First-principles data

| crystal | symmetry | system | method | remark | result |
|---|---|---|---|---|---|
| Al(acac)(CH3)2 on the Al/Rh-terminated RhAl(110) surface | - | acac: acetylacetonate | rev-vdW-DF2 | - | adsorption-induced change in zero-point energy -0.03 eV; sum of net atomic Bader charges over the adsorbate -1.19 e; work-function difference between the surface with and without the adsorbate, one adsorbate per 1.77 nm² -0.42 eV; largest harmonic frequency of the adsorbed species 3033 cm⁻¹ |
| bare Mo(110) | - | reaction toluidine → C7H8N* + H* (by N-H scission; toluidine = p-toluidine), 1.12 nm² cell | r2SCAN+rVV10 | - | dTS(N–H) of the bond cleaved in the reaction 1.41 Å; lower bound on the imaginary frequency of the transition state 1368 cm⁻¹ |
| zinc-blende GaAs | F-43m | Mo on Ga's site, charge -1 | r²SCAN | - | diagonal element of the isotropic on-site force-constant matrix of Mo 18.1 eV/Å² |
| an O vacancy near the interface of amorphous Al2O3 on amorphous InGaZnO4 | - | 2.4 Å into the amorphous InGaZnO4 from interface 1, total charge +1, reaction: H in the O vacancy → the vacancy + H on a nearby anion | r²SCAN | one path at one site in one model; the reactants have a lower arrangement; the products have a lower arrangement; only H's modes are counted; not checked against measurements | zero-point vibrational energy (ZPVE) correction to the forward barrier height, with H -0.075 eV; forward-barrier shift from zero-point motion with deuterium -0.053 eV; zero-point vibrational energy correction to the reverse activation barrier, ordinary hydrogen (¹H) -0.184 eV; zero-point energy correction to the reverse barrier for deuterium -0.130 eV; zero-point energy of the products minus that of the reactants, with hydrogen 0.109 eV; ΔZPE of reaction for D 0.077 eV |
| clean Ru(0001) surface | - | full inhibitor layer of butyl(dimethylamino)dimethylsilane (bound by SiMe2(nBu)(NMe2) → SiC8H20N* + ½ H2), 1.57 nm² cell, 1.9 molecules per nm² | rev-vdW-DF2//r2SCAN+rVV10 | r2SCAN+rVV10 missed its lab check on layers' densities and losses | mean energy of reaction per molecule -1.23 eV; reaction energy for returning the most weakly bound molecule to the layer -0.95 eV |
| Ia-3 phase of In2O3 in which tungsten substitutes for 6.25% of the indium atoms (1.9×10²¹ dopants per cm³) | - | periodic array of neutral dopants, site beside 6 O, at the undoped r2SCAN lattice, site symmetry 2, no spin-orbit coupling | HSE06 on r2SCAN geometries | not checked against measurements; another form is close in energy, and other methods may prefer it | ΔE on doping (lowest sublevel of the split CB edge, majority spin) -0.100 eV; spectral weight of the lowest majority-spin level of the split conduction band minimum 88 %; energy shift upon doping of the second-lowest majority-spin level of the split conduction band minimum 0.324 eV; spectral weight of the second-lowest level into which the conduction band edge splits (majority spin) 7 % |
| gas-phase dissociative ionization e⁻ + Ru(dmbd)(CO)3 → Ru(CO)3 + dmbd⁺ + 2 e⁻ | - | dmbd: 2,3-dimethylbutadiene | PBE0-D3(BJ)//ωB97X-D3(BJ) | not checked against measurements | thermodynamic threshold energy at 0 K 11.10 eV |
| hydroxylated alpha-phase Al2O3 (0001) with 15.3 × 10¹⁴ bridging OH groups per cm² | - | Zr atom (bonded to 4 N, and to O of the surface) of intact adsorbed Zr(NMe2)4, coverage 0.73 per nm² | PBEsol ΔSCF on r2SCAN+rVV10 geometries | not checked against measurements; less sure for a transition metal in a compound | core-level Zr 3d5/2 binding-energy shift (relative to Zr bonded to 4 N in gaseous Zr(NMe2)4) -0.43 eV |
| AlAs | - | P_Al defect, neutral, 1e20 defects/cm³ | r2SCAN + T-matrix and Boltzmann transport | this method missed its lab check | phonon thermal conductivity degradation (T = 300 K) 74 %; increase in inverse thermal conductivity at 300 K 28 m K/kW |
| decomposition of surface-bound CHNH to surface-bound CNH and hydrogen adatom on Co(0001) | - | - | harmonic transition-state theory on optB88-vdW//rev-vdW-DF2 | the same calculation in rev-vdW-DF2 missed its lab check on barriers | log₁₀ of the forward rate constant kf (s⁻¹) at 200 °C 6.3; log₁₀ of the forward rate constant kf (s⁻¹) at 300 °C 7.6; log₁₀ of the forward rate constant kf (s⁻¹) at 400 °C 8.5; log10 of the reverse rate constant in s⁻¹ at 300 °C, per site at unit coverages 5.8 |
| P42/nmc tetragonal ZrO2, Yb on 6.25% of cation sites, compensating O vacancies on 1.56% of O sites | - | stress-free, one quasi-random Zr30Yb2O63 cell | r2SCAN+rVV10 | not checked against measurements | min(apc, bpc, cpc) 5.093 Å; intermediate pseudocubic lattice parameter 5.098 Å; max(apc, bpc, cpc) 5.178 Å |
| OSG (SiCOH) with one methyl group per Si atom (modeled as Si22C22O33H66) | - | reaction Si-O + H2O → Si-OH + H-O of one molecule with one Si-O bond, at one 1.62 Å bond picked for a low transition state, with the attacked Si bonded to 3 O and 1 C, and the leaving O to 2 Si at an angle of 152° to the bond | r2SCAN on r2SCAN+rVV10 geometries | the same calculation in r2SCAN+rVV10 missed its lab check on reaction energies; the glass is a bond-switching model | overall reaction energy from the free gas molecule and guest-free glass to the product (negative if downhill) 0.16 eV |